orthorhombic Fe3IrNi5Pt3 [No. 47]; LDA; mean density of states in a window of roughly ±0.4 eV centred on EF: 1.075 states/eV per atom; spin polarisation in the vicinity of the Fermi level: -37.19 %; max. atomic spin moment ms: 2.909 μB
hexagonal Al5Mo [No. 182], +1% uniaxial deformation along [0001]; GGA-PBEsol; mean density of states in a window of roughly ±0.4 eV centred on EF: 0.201 states/eV per atom; E(ε) − E(0): 1.234 meV per atom; longitudinal stress in uniaxial tension (+) or compression (−): 2.549 GPa
Ni4B3 [C2/c]; GGA-PBE; mean density of states in a window of roughly ±0.4 eV centred on EF: 0.428 states/eV per atom
Zr8Mo4CN3 [P-3m1]; r²SCAN; mean density of states in a window of roughly ±0.4 eV centred on EF: 0.899 states/eV per atom
tetragonal GeNbO8Zr2 [No. 115]; GGA-PBE (remark: doubtful); mean density of states in a window of roughly ±0.4 eV centred on EF: 0.214 states/eV per atom
trigonal Ge2SbV [No. 156]; rev-vdW-DF2; mean density of states in a window of roughly ±0.4 eV centred on EF: 0.718 states/eV per atom
NiPtAg6Cu8 [Pm], +2.4% biaxial strain in the (010) plane; GGA-PBEsol; mean density of states in a window of roughly ±0.4 eV centred on EF: 0.407 states/eV per atom; mean in-plane stress (negative in compression): 5.616 GPa
monoclinic CuMnTe7V2 [No. 5]; r²SCAN+rVV10; mean density of states in a window of roughly ±0.4 eV centred on EF: 0.521 states/eV per atom; spin polarisation in the vicinity of the Fermi level: 22.16 %; max. atomic spin moment ms: 3.752 μB